Q: What does r²SCAN+D3(BJ) give for trigonal S1 Se3 Te2 Ti3 (P3m1, #156)?
A: The ΔH_f is -1.19 eV/atom.

Q: What does PBEsol give for monoclinic cesium uranyl chloride (C2/m, #12)?
A: The ΔH_f is -2.31 eV/atom.

Q: What does HSE06 give for tetragonal Rh2 V1 (I4/mmm, #139)?
A: The ΔH_f is -0.40 eV/atom.

Task: estimate the PET-MAD-S 1.6 (machine-learned potential) result for rhombohedral Cd7 S6 Te1 (R-3m, #166).
Answer: ΔH_f -0.69 eV/atom

Task: estimate the r²SCAN+rVV10 result for rhombohedral Ni1 Pd2 Si4 (R-3m, #166).
Answer: ΔH_f -0.30 eV/atom

Task: estimate the r2SCAN result for rhombohedral As2 B7 N3 Sb2 (R3m, #160).
Answer: ΔH_f 0.42 eV/atom

Q: What does MACE-MPA-0 (machine-learned potential) give for La2Pt3Ag3 (Amm2)?
A: The ΔH_f is -0.57 eV/atom.

Q: What does r2SCAN give for Ca2Cu2ZnO2S2 (I4/mmm)?
A: The ΔH_f is -1.66 eV/atom.